Q: What does r2SCAN give for AgCuS (space group Cmcm)?
A: The clamped-ion permittivity ε_∞ computed with the r2SCAN functional is 9.98.

Task: estimate the r2SCAN result for CuGa3As2Te2 (space group P-4m2).
Answer: clamped-ion permittivity ε_∞ computed with the r2SCAN functional 12.58

Task: estimate the r2SCAN result for matlockite (PbClF) (space group P4/nmm).
Answer: clamped-ion permittivity ε_∞ computed with the r2SCAN functional 4.34

Task: estimate the r2SCAN result for chalcopyrite ZnGeP2 (space group I-42d).
Answer: clamped-ion permittivity ε_∞ computed with the r2SCAN functional 10.55
Measurements on it find an electronic permittivity of 10.07 (chalcopyrite).

Q: What does r2SCAN give for BaYAgSe3 (space group Cmcm)?
A: The clamped-ion permittivity ε_∞ computed with the r2SCAN functional is 6.57.

Task: estimate the r2SCAN result for langasite-type La3Ga5HfO14.
Answer: clamped-ion permittivity ε_∞ computed with the r2SCAN functional 3.83

Task: estimate the r2SCAN result for NaNd5Se8 (space group I-4).
Answer: clamped-ion permittivity ε_∞ computed with the r2SCAN functional 8.40

Q: What does r2SCAN give for luzonite-type In0.25Ga0.75P?
A: The clamped-ion permittivity ε_∞ computed with the r2SCAN functional is 9.53.

Q: What does r2SCAN give for CuTaO3 (space group R-3c)?
A: The clamped-ion permittivity ε_∞ computed with the r2SCAN functional is 8.16.

Q: What does r2SCAN give for CaHfN2 (space group R-3m)?
A: The clamped-ion permittivity ε_∞ computed with the r2SCAN functional is 8.10.

Task: estimate the r2SCAN result for AgAl3As2Se2 (space group P-4m2).
Answer: clamped-ion permittivity ε_∞ computed with the r2SCAN functional 7.04

Task: estimate the r2SCAN result for CaO3 (space group Aea2).
Answer: clamped-ion permittivity ε_∞ computed with the r2SCAN functional 3.01

Q: What does r2SCAN give for MgCrO4 (space group C2/m)?
A: The clamped-ion permittivity ε_∞ computed with the r2SCAN functional is 3.38.

Task: estimate the r2SCAN result for dolomite-type MgSn(BO3)2.
Answer: clamped-ion permittivity ε_∞ computed with the r2SCAN functional 3.18

Task: estimate the r2SCAN result for InClF2 (space group P42/mnm).
Answer: clamped-ion permittivity ε_∞ computed with the r2SCAN functional 2.75

Q: What does r2SCAN give for Zn3Ta2O8 (space group C2/c)?
A: The clamped-ion permittivity ε_∞ computed with the r2SCAN functional is 4.17.

Task: estimate the r2SCAN result for Mg2HgZnTe4 (space group I-42m).
Answer: clamped-ion permittivity ε_∞ computed with the r2SCAN functional 7.08

Q: What does r2SCAN give for NaTa3O8 (space group P21/m)?
A: The clamped-ion permittivity ε_∞ computed with the r2SCAN functional is 3.15.

Q: What does r2SCAN give for Mg2Te3O8 (space group C2/c)?
A: The clamped-ion permittivity ε_∞ computed with the r2SCAN functional is 3.69.

Task: estimate the r2SCAN result for thoreaulite (SnTa2O6).
Answer: clamped-ion permittivity ε_∞ computed with the r2SCAN functional 5.58

Q: What does r2SCAN give for ThTa2O7 (space group C2/m)?
A: The clamped-ion permittivity ε_∞ computed with the r2SCAN functional is 4.98.

Task: estimate the r2SCAN result for Ba2MgAsP (space group Cmc21).
Answer: clamped-ion permittivity ε_∞ computed with the r2SCAN functional 7.73

Q: What does r2SCAN give for InSb2Se (space group P-1)?
A: The clamped-ion permittivity ε_∞ computed with the r2SCAN functional is 11.98.

Q: What does r2SCAN give for Sc2GeTe4 (space group Fd-3m)?
A: The clamped-ion permittivity ε_∞ computed with the r2SCAN functional is 17.79.

Q: What does r2SCAN give for Ti3O3N2 (space group Cmcm)?
A: The clamped-ion permittivity ε_∞ computed with the r2SCAN functional is 7.75.

Q: What does r2SCAN give for Bi2OS2 (space group P4/nmm)?
A: The clamped-ion permittivity ε_∞ computed with the r2SCAN functional is 14.00.

Q: What does r2SCAN give for BiMg2VO6 (space group Cmcm)?
A: The clamped-ion permittivity ε_∞ computed with the r2SCAN functional is 3.73.

Task: estimate the r2SCAN result for InAlO3 (space group P63/mmc).
Answer: clamped-ion permittivity ε_∞ computed with the r2SCAN functional 3.63

Q: What does r2SCAN give for MgHgSn2As4 (space group I-4)?
A: The clamped-ion permittivity ε_∞ computed with the r2SCAN functional is 14.54.

Task: estimate the r2SCAN result for Na3Ca2BiO6 (space group Fddd).
Answer: clamped-ion permittivity ε_∞ computed with the r2SCAN functional 3.52

Q: What does r2SCAN give for ZnCN2 (space group I-42d)?
A: The clamped-ion permittivity ε_∞ computed with the r2SCAN functional is 3.47.

Q: What does r2SCAN give for BaLa4Ti4O15 (space group P3c1)?
A: The clamped-ion permittivity ε_∞ computed with the r2SCAN functional is 5.31.